Computed values

| Formula | System | Functional | Remark | Result |
|---|---|---|---|---|
| silanol-terminated SiO₂(101) in the α-cristobalite structure, αOH = 4.9 OH/nm² (single silanols only) | reaction O-SiMe3* + AlCl3 → O-AlCl2* + SiMe3Cl (inhibitor's displacement; following O-H* + SiMe3(NMe2) → O-SiMe3* + HNMe2; the grafted Si is bonded to one O of the surface), 1.63 nm² surface cell | HSE06-D3(BJ)//r2SCAN+rVV10 | not checked against measurements; a higher saddle may lie on the way; other bonds change too | surface reaction barrier from the adsorbed reactant, E_act 1.37 eV; transition state energy with respect to the isolated reactants -0.35 eV; reverse activation barrier measured from the adsorbed final state 1.15 eV; effective energy barrier including the desorption step (largest climb from any state to any later state) 1.39 eV |
| clean Cu(111) surface | reaction CHO2* → H* + CO2 at a full inhibitor layer of HCOOH (bound by HCOOH → CHO2* + ½ H2; 6.7 per nm²), 1.48 nm² supercell | optB88-vdW//r2SCAN+rVV10 | r2SCAN+rVV10 missed its lab check on layers' densities and losses; a higher saddle may lie on the way; other bonds change too | activation energy Ea 0.91 eV |